Computed values

PdY3Zn2 (space group P4/mmm, tetragonal) by DFT-LDA => density of states within about 0.2 eV of the Fermi level 0.708 states/eV per atom